Computed values

When TcNbO₄ (space group I4₁md) is calculated with r2SCAN meta-GGA, the average electron effective mass is 2.70 m0. We ran r2SCAN meta-GGA on Bi₂GdO₄F (space group P4/mmm) and found that its average electron effective mass is 0.30 m0. When InAg₂AsS₄ (space group P1) is calculated with r2SCAN meta-GGA, the average electron effective mass is 0.83 m0. We ran r2SCAN+rVV10 on HgTl₂Br₂Cl₂ (space group C2/m) and found that its average electron effective mass is 0.42 m0. When ScYN₂ (space group R-3m) is calculated with r2SCAN meta-GGA, the average electron effective mass is 0.24 m0. We ran r2SCAN+U+rVV10 on Cs3Fe2Br9 (space group P63/mmc) and found that its average electron effective mass is 8.80 m0. We ran r2SCAN+rVV10 on Cd₂HgTe₃ (space group Cmc2₁) and found that its average electron effective mass is 0.07 m0. We ran r2SCAN+rVV10 on PuLaK₂Se₄ (space group P2/m) and found that its average electron effective mass is 11.00 m0.